{"formula": "bare Si(001) slab with the (2×1) reconstruction", "case": "band of the rock of NH2 bonded to Si (one mode per cell) at the reacting site after the step NH3(g) → NH2* + H* (at the two atoms of one dimer (bare Si and bare Si)), simulation cell of 2.4 nm²", "xc": "PBEsol", "remark": "not checked against measurements; the product may have lower forms", "infrared intensity per cell for polarization perpendicular to the surface [km/mol]": 0.0}
{"formula": "α-cristobalite SiO2(101) with 4.9 NH2 per nm²", "case": "band of the twist of NH2 bonded to Hf and Si (mixed with the rock of NH2 bonded to Hf and Si; one mode per cell) at the reacting site after the step N-H* + Hf(NEtMe)4 → N-Hf(NEtMe)3* + HNEtMe, 1.6 nm² cell", "xc": "rev-vdW-DF2", "remark": "not checked against measurements; one of several forms of this termination; the product may have lower forms", "infrared intensity per cell for polarization perpendicular to the surface [km/mol]": 4.5}